Simulation summary

Compound  Symmetry  System  Method  Remark  Result  measured
C8H6O4  P-1  at 4 GPa  rVV10  without LO-TO splitting  highest zone-center phonon 3218 cm⁻¹  -
Bi₂Te₃ (dibismuth tritelluride)  R3̄c, rhombohedral  -  hybrid DFT (HSE06)  -  calculated smallest direct gap 1.131 eV  Bi2Te3 (R-3m): smallest direct gap 0.18 eV
Ca₃RuS₆ (calcium ruthenium sulfide)  R3̄c, rhombohedral  using the Sr₃RuS₆ cell parameters  r2SCAN-L  -  calculated band gap 0.0 eV  -
TaNb₂Cr₂N₅ (tantalum niobium chromium nitride)  Imm2, orthorhombic  at p = 15 GPa  hybrid DFT (HSE06)  -  magnetic moment 0.5 μB per atom  -